compound  symmetry  system  theory  remark  result
solid Ga3(CH2SiMe3)6(N3)3 (CH2SiMe3 has SMILES C[Si](C)(C)[CH2-])  -  molecular crystal, space group P-1, 2 formula units per primitive cell  rev-vdW-DF2  -  ρ_calc 1.259 g/cm3
wurtzite ZnO with Ge on 2.08% of the cation sites and compensating vacancies on 2.08% of the cation sites  -  stress-free, one quasi-random Zn46GeO48 cell, lowest unconstrained path found for polarization reversal in 48 formula units  GGA-PBEsol  not checked against measurements  ferroelectric switching barrier 52.1 meV per formula unit
GeO₂ on (001) germanium  -  Ge atom (bonded to 3 O at 1.78 to 1.83 Å and 1 Ge at 2.77 Å; 1.4 Å from the defect's centre; 3.8 Å into the amorphous GeO2 from the interface) at an O vacancy (charge 0; 3.5 Å into the amorphous GeO2 from the interface) in a stack  HSE06 hybrid DFT  one small model of the interface  ground-state Ge partial charge from intrinsic atomic orbitals 1.27 e
molybdenum phosphide MoP  P6̄m2, hexagonal  free-standing 0.84 nm thick (10-10) film, 6 atomic planes, different top and bottom terminations (top: P), ordered array of 9.7 O adatoms per nm² on the upper surface  PBEsol + non-self-consistent spin-orbit coupling on rescaled r2SCAN geometries  -  DOS(EF) normalised by the number of atoms in the conductor 0.466 states/(eV atom)
bare anatase TiO₂(101)  -  reaction Ti* + 2 GaCl3(g) → [2 Ga in Ti's place, with 2 Cl adsorbed]* + TiCl4(g) at a top Ti atom (originally bonded to 5 O), 1.55 nm^2 surface supercell  RPBE//r2SCAN+rVV10  not checked against measurements  reaction energy of the conversion 0.26 eV
pre-reaction complex of the gas-phase insertion WBr₅ + SiCl₂ → W(SiBrCl₂)Br₄  -  spin-1/2 state  ωB97X-D3(BJ)  -  molar entropy at 298 K and 1 bar referenced to the isolated reactants -175.2 J/(mol K); W–Cl bond length (additional bond between the reactants) 2.51 Å; bond order (Mayer) of the additional W···Cl bonding interaction between the reactants 0.56; sum of Hirshfeld charges on the atoms of the first reactant 0.06 e; fragment spin population of reactant 1 0.96
cubic Sc₂O₃  Ia3̄, cubic  Mg dopant on a Sc site neighboring the O vacancy, lowest-energy structure taken separately for each charge  r2SCAN meta-GGA  not checked against measurements  lowest eigenvalue of the elastic dipole tensor in charge state -1, with the Fermi level at the VBM (positive for lattice expansion) -1.6 eV; intermediate principal component of the defect elastic dipole in charge state -1, Fermi energy at the valence-band maximum, positive for a defect that expands the host -0.6 eV; maximum principal elastic dipole, charge -1, EF − E_VBM = 0 (positive for expansion) -0.1 eV
p(2×2) asymmetric-dimer phase of clean Si₀.₅Ge₀.₅(100)  -  surface Ge atom (bonded to 3 Si, and to Ga of the adsorbate; 0.3 Å below the adsorbate-free surface's top heavy atom) beside reacted GaEt3 (split into C4H10Ga (on Ge) and C2H5 (on Si)), surface concentration Γ = 0.82 nm⁻²  PBEsol ΔSCF on r2SCAN+rVV10 geometries  its lab check passed, but had no case like this; one random arrangement of the alloy; a 3p hole stands in for the 3d one; other products may be lower  Ge 3d5/2 core-level binding energy (CLBE, from the surface's pre-adsorption vacuum level, aligned to one measured peak) 33.82 eV; Ge 3d5/2 relative binding energy (substrate line set to zero) -0.11 eV